DFT (r2SCAN) run on HfTiCN (space group R3m) finished: calculated bandgap energy = 0.00 eV
DFT (r2SCAN) run on intermetallic MnRh₆Ga (space group P4/mmm) finished: g(EF) = 0.77 per eV per atom
r2SCAN+rVV10 run on PaO₂I (space group Cmcm) finished: heat of formation = -3.11 eV per atom
r2SCAN+rVV10 shifted to the HSE06 gap run on Cd2PdBr8 (space group C2/m) finished: n∞ = 2.67, ion-clamped dielectric constant = 7.12, index of refraction at 589 nm = 3.89, long-wavelength Δn = 0.645, birefringence value (Δn) at λ = 589 nm = 1.919, E_onset (direct absorption, α = 1/μm) = 1.74 eV
r2SCAN+U run on chromium vanadium oxide (CrVO₃) (space group P1) finished: hole effective mass along a = 10 m_0
DFT (r2SCAN) run on intermetallic LaMg₅Ir₂ (space group Immm) finished: average Bader charge of La = 1.47 e, average Bader charge of Mg = 1.32 e, average Bader charge of Ir = -4.04 e
DFT (r2SCAN) run on Ba₂LaSbO₆ (space group C2/m) finished: average Bader charge of Ba = 1.59 e, average Bader charge of La = 2.10 e, average Bader charge of Sb = 3.02 e, average Bader charge of O = -1.38 e
DFT (r2SCAN) run on intermetallic CuIn₅ (space group P4/mmm) finished: CIELAB lightness L* = 95, CIELAB a* = 0.00, color parameter b* = 0.00, chroma (C*ab) = 1